Calculated properties

## InGaZnO₄ with an amorphous structure, Zn atom (bonded to 3 O; to 4 O without the defect; 1.61 Å from the defect) at an O vacancy (charge 0; the missing O was bonded to 1 In and 3 Zn; nearest metals Zn at 1.6 Å, Zn at 1.8 Å, In at 1.9 Å, Zn at 2.5 Å and Ga at 3.3 Å)
DFT (r2SCAN) results
remark: such values missed their lab check; a learned potential made the glass
⁶⁷Zn C_Q: 26.9 MHz
quadrupolar asymmetry: 0.67

## amorphous In-Ga-Zn-O (In:Ga:Zn = 1:1:2), Zn atom (bonded to 4 O at 1.90 to 2.12 Å), defect-free, melt-quenched sample 3
r2SCAN with semicore states results
remark: such values missed their lab check; a learned potential made the glass
⁶⁷Zn C_Q: -24.0 MHz

## a-Ga-Zn-O (cation ratio Ga:Zn = 1:5), Zn atom (bonded to 4 O; 3.38 Å from the defect) at an O vacancy holding one H (charge -1; as H on metal; the missing O was bonded to 2 Ga and 1 Zn; nearest metals Ga at 1.7 Å, Zn at 1.8 Å, Ga at 2.5 Å, Zn at 3.1 Å and Zn at 3.3 Å)
LAK on r2SCAN geometries results
remark: such values missed their lab check; a learned potential made the glass; metals trap two of the electrons, and in HSE06 such forms are almost never as stable as charge +1
⁶⁷Zn C_Q: -25.0 MHz

## amorphous In-Ga-Zn oxide (In:Ga:Zn = 1:3:6), Zn atom (bonded to 4 O; 3.37 Å from the defect) at interstitial H (charge -1; as H on metal; nearest metals Ga at 1.6 Å, Zn at 1.9 Å, Zn at 2.6 Å, Ga at 2.7 Å and Ga at 3.1 Å)
HSE06 on r2SCAN geometries results
remark: such values missed their lab check; a learned potential made the glass; usually not the lowest form at this charge
⁶⁷Zn C_Q: 36.1 MHz

## amorphous In-Ga-Zn oxide (In:Ga:Zn = 1:4:1), Zn atom (bonded to 5 O; 2.40 Å from the defect) at an O vacancy holding one H (charge -1; as H on metal; the missing O was bonded to 3 Ga; nearest metals Ga at 1.8 Å, Ga at 2.0 Å, Ga at 2.3 Å, In at 2.8 Å and Ga at 2.9 Å)
LAK on r2SCAN geometries results
remark: such values missed their lab check; a learned potential made the glass; metals trap two of the electrons, and in HSE06 such forms are almost never as stable as charge +1; includes a lasting rearrangement of the glass
⁶⁷Zn C_Q: 14.6 MHz

## amorphous In-Ga-Zn-O (In:Ga:Zn = 1:1:4), Zn atom (bonded to 4 O; 3.90 Å from the defect) at interstitial H (charge -1; as a hydroxyl; nearest metals Zn at 2.2 Å, Zn at 2.7 Å, In at 2.7 Å, Zn at 2.7 Å and Zn at 2.8 Å)
HSE06 on r2SCAN geometries results
remark: such values missed their lab check; a learned potential made the glass; it may ionize in a larger cell; metals trap two of the electrons, and in HSE06 such forms are almost never as stable as charge +1
⁶⁷Zn C_Q: -13.8 MHz

## amorphous In-Ga-Zn-O (In:Ga:Zn = 1:2:1), Zn atom (bonded to 4 O; 3.33 Å from the defect) at an O vacancy (charge +2; the missing O was bonded to 3 Ga; nearest metals Ga at 2.5 Å, Ga at 2.7 Å, Ga at 3.3 Å, Zn at 3.3 Å and Zn at 3.4 Å)
LAK on r2SCAN geometries results
remark: such values missed their lab check; a learned potential made the glass; includes a lasting rearrangement of the glass; the sign means little, as η is near 1
⁶⁷Zn C_Q: 27.5 MHz

## a-In-Zn-O (cation ratio In:Zn = 1:3), Zn atom (with a share of the trapped electrons; neighbours O at 1.94, 2.03 and 2.13 Å; nearest metal Zn at 2.40 Å; 3.83 Å from the defect) at an O vacancy holding one H (charge -1; as H on metal; the missing O was bonded to 2 In and 2 Zn; nearest metals Zn at 1.8 Å, In at 2.0 Å, In at 2.3 Å, Zn at 2.4 Å and Zn at 3.3 Å)
DFT (r2SCAN) results
remark: such values missed their lab check; a learned potential made the glass; it may ionize in a larger cell; metals trap two of the electrons, and in HSE06 such forms are almost never as stable as charge +1
⁶⁷Zn C_Q: 16.2 MHz
quadrupolar asymmetry: 0.41